DFT results

Task: estimate the r2SCAN result for ordered Hg<sub>0.25</sub>Zn<sub>0.75</sub>Se<sub>0.25</sub>Te<sub>0.75</sub> [R3m, no. 160] (pressure: 1 GPa).
Answer: lattice parameter a 4.291 Å, lattice constant c 42.35 Å, density ρ 6.334 g cm⁻³, average nearest-neighbor distance 2.589 Å, shortest Zn–neighbor distance in the first coordination shell 2.440 Å and maximum first-shell Zn–neighbour separation r<sub>max</sub> 2.632 Å

Task: estimate the r2SCAN result for hexagonal zinc selenide (-0.5% [11-20] uniaxial strain).
Answer: lattice parameter a 4.000 Å, lattice constant c 6.577 Å, density ρ 5.278 g cm⁻³, average nearest-neighbor distance 2.450 Å, shortest Zn–neighbor distance in the first coordination shell 2.450 Å and maximum first-shell Zn–neighbour separation r<sub>max</sub> 2.457 Å
In experiments on unstrained ZnSe (wurtzite, P63mc), a = 3.98, c = 6.53 Å and the density is 5.28 g/cm³.

Task: estimate the HSE06 result for tetragonal cesium strontium chloride.
Answer: lattice parameter a 7.910 Å, lattice constant c 5.765 Å, density ρ 3.010 g cm⁻³, average nearest-neighbor distance 3.018 Å and average bond length from Sr to its 6 closest atoms 2.876 Å

Q: What does PBEsol give for TiPtAu [I4mm, no. 107]?
A: The lattice parameter a is 3.338 Å, the lattice constant c is 8.513 Å, the density ρ is 15.40 g cm⁻³ and the average nearest-neighbor distance is 2.690 Å.